[r2SCAN+rVV10] clean bixbyite-type Y2O3(111), etch step (*Cl)2(*O)2(*OH)3YCl → the surface without it + YCl3(g) (YCl3 leaving; once the site has reacted with 3 HCl), simulation cell of 1.94 nm²: slab HOMO energy vs. vacuum before the reaction step = -6.42 eV, position of the slab's lowest empty level prior to reaction, with the vacuum level set to zero = -3.06 eV, position of the slab's highest occupied electronic level after the step and loss of any gaseous product (vacuum level set to zero) = -5.55 eV, lowest unoccupied orbital energy ε_LUMO of the slab relative to E_vac (post-step, any volatile product removed) = -2.07 eV
[DFT-r2SCAN] amorphous In-Ga-Zn-O (In:Ga:Zn = 3:2:1), Ga atom (bonded to 4 O; 3.89 Å from the defect) at interstitial H (charge -1; as H on metal; nearest metals In at 1.8 Å, In at 2.2 Å, Ga at 3.0 Å, Zn at 3.6 Å and In at 3.7 Å) (remark: such values missed their lab check; a learned potential made the glass; usually not the lowest form at this charge; includes a lasting rearrangement of the glass): nuclear quadrupole coupling constant C_Q of ⁷¹Ga = 23.4 MHz, EFG asymmetry parameter η = 0.36
[DFT-PBEsol] bare Mo(110), band of the up-and-down vibration of H bonded to three Mo (mixed with the in-plane vibration of H bonded to three Mo; one mode per cell) at the reacting site after the step H2O → OH* + H* (H2O dissociates at a bond to H), 1.1 nm² cell (remark: such values missed their lab check in r2SCAN+rVV10; the product may have lower forms): harmonic vibrational frequency = 1250 cm^-1
[harmonic transition-state theory on RPBE//rev-vdW-DF2] reaction Hf(CH3)(NH2)Cp2* + H* → Hf(NH2)Cp2* + CH4* on Hf/N-terminated HfN(100): log10 k_fwd (s⁻¹ per site, unit coverages) at 200 °C = -0.9, log10 k_fwd (s⁻¹ per site, unit coverages) at 300 °C = 1.6, log10 k_fwd (s⁻¹ per site, unit coverages) at 400 °C = 3.4, log₁₀(k_−1/s⁻¹), reverse step, per site with θ = 1 for each reacting adsorbate, T = 300 °C = -0.6
[ωB97M-V/SMD//B3LYP-D4] second intermediate in the aqueous cleavage of the Si-N bond of SiF2-NH in the ring SiF2NH(SiH2NH)3 (a cluster model of silicon nitride) by F⁻, 3 further explicit waters, etchant at 1 mol/L, associative path; at this point: adduct: WBI(Si–N_leaving) = 0.79, IAO partial charge of the central Si = 1.88 e, IAO-derived partial atomic charge on the N being displaced = -1.18 e, Wiberg bond order (WBO) of the new silicon–oxygen bond = 0.74
[PBEsol on r2SCAN geometries] TiSi2 (Cmcm), dissolved Pt, rich limits set by the pure elements or spontaneous vacancies, ignoring other compounds (remark: not checked against measurements): equilibrium activation energy for diffusion by the interstitial mechanism, relative to its most stable site (Ti-rich limit) = 5.79 eV, equilibrium activation energy for diffusion by the interstitial mechanism, relative to its most stable site (Si-rich limit) = 4.78 eV
[DFT-PBEsol] RuSi (ruthenium monosilicide) (Pm-3m), under uniaxial tension along [210], all other stress components relaxed (remark: past the first instability in r2SCAN): Cauchy stress at 7.5% tensile strain = 20.4 GPa, Cauchy stress at 10% tensile strain = 24.9 GPa, Cauchy stress at 12.5% tensile strain = 27.5 GPa, Cauchy stress at 15% tensile strain = 29.0 GPa, Cauchy stress at 17.5% tensile strain = 29.4 GPa, Cauchy stress at 18.1% tensile strain = 29.3 GPa
[LAK with a full core hole on r2SCAN geometries] amorphous oxide of In and Ga in the atomic ratio 1:2, O atom (neighbours Ga at 1.84 Å (which has 4 O), Ga at 1.90 Å (4 O), Ga at 1.93 Å (4 O); 3.87 Å from the defect) at an O vacancy (charge +2; the missing O was bonded to 2 In and 1 Ga; nearest metals Ga at 2.2 Å, In at 2.5 Å, Ga at 2.5 Å, In at 2.9 Å and In at 3.5 Å), broadened by 1 eV, energy scale aligned to the experimental peak of ZnO (remark: such values missed their lab check; a learned potential made the glass): O K-edge absorption onset at a cross section of 0.25 Mb = 532.99 eV, O K-edge XAS centroid (528–548 eV) = 538.76 eV, position of the 1st of 2 absorption peaks at the O K edge = 534.6 eV, O K-edge NEXAFS peak energy (2nd peak out of 2) = 537.6 eV